Compound & Symmetry & Theory & Result \\
\hline
LiCa4B3N6 & Im-3m & r2SCAN & mean Bader effective charge QB of Li 0.90 e; mean Bader effective charge QB of Ca 1.54 e; mean Bader effective charge QB of B 2.09 e; mean Bader effective charge QB of N -2.22 e \\
Mn2Ni3Zn & P4/mmm & r2SCAN & mean Bader effective charge QB of Mn 0.60 e; mean Bader effective charge QB of Ni -0.46 e; mean Bader effective charge QB of Zn 0.19 e \\
CrTa2Se2S4 & R3m & r2SCAN+rVV10 & mean Bader effective charge QB of Cr 1.14 e; mean Bader effective charge QB of Ta 1.86 e; mean Bader effective charge QB of Se -0.56 e; mean Bader effective charge QB of S -0.94 e \\
CoNi2Ir & Pmm2 & r2SCAN & mean Bader effective charge QB of Co 0.34 e; mean Bader effective charge QB of Ni 0.08 e; mean Bader effective charge QB of Ir -0.50 e \\
Y3PdAu2 & P4/mmm & r2SCAN & mean Bader effective charge QB of Y 1.71 e; mean Bader effective charge QB of Pd -1.68 e; mean Bader effective charge QB of Au -1.72 e \\
SrPd11Si & C2/m & r2SCAN & mean Bader effective charge QB of Sr 1.44 e; mean Bader effective charge QB of Pd -0.23 e; mean Bader effective charge QB of Si 1.06 e \\
ScZr5Ga3 & P63/mcm & r2SCAN & mean Bader effective charge QB of Sc 1.14 e; mean Bader effective charge QB of Zr 0.79 e; mean Bader effective charge QB of Ga -1.70 e \\
Y3Au2Al3 & P-62m & r2SCAN & mean Bader effective charge QB of Y 1.66 e; mean Bader effective charge QB of Au -2.03 e; mean Bader effective charge QB of Al -0.30 e \\
Sr3PbH2 & Cmcm & r2SCAN+rVV10 & mean Bader effective charge QB of Sr 1.35 e; mean Bader effective charge QB of Pb -2.46 e; mean Bader effective charge QB of H -0.79 e \\
Ta2CrRh & P4/mmm & r2SCAN & mean Bader effective charge QB of Ta 0.75 e; mean Bader effective charge QB of Cr -0.22 e; mean Bader effective charge QB of Rh -1.29 e \\
Ca2NiCuAs2 & P-6m2 & r2SCAN & mean Bader effective charge QB of Ca 1.43 e; mean Bader effective charge QB of Ni -0.34 e; mean Bader effective charge QB of Cu -0.15 e; mean Bader effective charge QB of As -1.18 e \\
Ge2ON2 & Imm2 & r2SCAN & mean Bader effective charge QB of Ge 2.28 e; mean Bader effective charge QB of O -1.29 e; mean Bader effective charge QB of N -1.63 e \\
Hf2NiSi & P21/m & r2SCAN & mean Bader effective charge QB of Hf 1.52 e; mean Bader effective charge QB of Ni -1.61 e; mean Bader effective charge QB of Si -1.42 e \\
BaEu & P4/nmm & r2SCAN & mean Bader effective charge QB of Ba 0.32 e; mean Bader effective charge QB of Eu -0.30 e \\
CaNi2Al10 & Cmcm & r2SCAN & mean Bader effective charge QB of Ca 1.29 e; mean Bader effective charge QB of Ni -2.42 e; mean Bader effective charge QB of Al 0.36 e \\
MgRhGe & I4/mmm & r2SCAN & mean Bader effective charge QB of Mg 1.60 e; mean Bader effective charge QB of Rh -0.95 e; mean Bader effective charge QB of Ge -0.66 e \\